First-principles data

Task: estimate the PBEsol result for plutonium diselenide in No. 129 (+0.5% (001) biaxial strain).
Answer: net moment 1.65 μB per atom

Task: estimate the PBEsol result for FeIrNiGa in No. 216.
Answer: net moment 0.89 μB per atom

Task: estimate the HSE06 result for SnVS3Se in No. 6.
Answer: net moment 0.17 μB per atom

Q: What does vdW-DF2 give for WCrNi6 in No. 25 (uniaxial strain ∥ [010]: +1%)?
A: The net moment is 0.00 μB per atom.

Task: estimate the PBEsol result for TaWCo6 in No. 25 (+2% (001) biaxial strain).
Answer: net moment 0.33 μB per atom

Q: What does r2SCAN give for Ti2Au3 in No. 63?
A: The net moment is 0.38 μB per atom.

Q: What does r2SCAN give for URuAl5 in No. 123 (remark: not the ground state)?
A: The net moment is 0.34 μB per atom.

Q: What does PBEsol give for Pd3Pt2Ni3 in No. 160?
A: The net moment is 0.46 μB per atom.

Q: What does r2SCAN give for RbCo3O6 in No. 12 (-2% (010) biaxial strain)?
A: The net moment is 0.20 μB per atom.

Task: estimate the PBEsol+SOC result for MgAg2MoSe4 in No. 82 (remark: not the ground state).
Answer: net moment 0.24 μB per atom

Q: What does r2SCAN give for Ca2Co2CuO5 in No. 38 (+2% (001) biaxial strain) (remark: doubtful: the run may have ended in a false, metastable or unconverged electronic or spin state)?
A: The net moment is 0.48 μB per atom.

Task: estimate the r2SCAN+rVV10 result for α-ferric oxide (at 10 GPa) (remark: doubtful: the run may have ended in a false, metastable or unconverged electronic or spin state).
Answer: net moment 1.31 μB per atom
In experiments on Fe2O3 (α (hematite), R-3c) at ambient pressure, the saturation moment per atom is 0.002 μB (in a saturating field, along perpendicular to [111], weak ferromagnetic moment of canted antiferromagnet).

Task: estimate the HSE06 result for FeCo3Au3 in No. 8 (under uniaxial strain of +3% in the [100] direction, other dimensions fixed) (remark: doubtful: the cells may be in different spin or electronic states, so their differences needn't come from the stated change).
Answer: net moment 1.36 μB per atom

Q: What does LDA+U give for UAgCu4 in No. 216 (remark: not the ground state)?
A: The net moment is 0.20 μB per atom.

Task: estimate the r2SCAN result for Co3Cu7 in Cm (on the lattice of Rh3Cu7).
Answer: net moment 0.55 μB per atom

Task: estimate the PBEsol+SOC result for Mn4Co3Pd in P4/mmm.
Answer: net moment 2.12 μB per atom